Computed values

PbBaCs₂Sb₂ in Pmc2₁, orthorhombic was studied in r²SCAN+rVV10, where its field gradient Vzz (Ba) equals 11.3 ×10²¹ V/m², its field gradient's asymmetry (Ba) equals 0.15, its quadrupole coupling size (Ba) equals 64.4 MHz, its highest NQR line (Ba) equals 32.3 MHz, its field gradient Vzz (Pb) equals -23.6 ×10²¹ V/m² and its field gradient's asymmetry (Pb) equals 0.00. Within r2SCAN, GaMo₂ in I4/mmm, tetragonal is found to have an interband ε2 (3 eV) of 26 and an interband ε2 (5 eV) of 15. V2Ni3Ge in P63/mmc was studied in r2SCAN, where its nearest neighbours (Ni–Ni) equals 2.30 Å, its nearest neighbours (Ni–Ge) equals 2.33 Å and its nearest neighbours (V–V) equals 2.68 Å. YGeBi in Cmcm, orthorhombic was studied in r²SCAN+rVV10, where its permittivity at 633 nm (ε1) equals -1.5 and its permittivity at 633 nm (ε2) equals 17.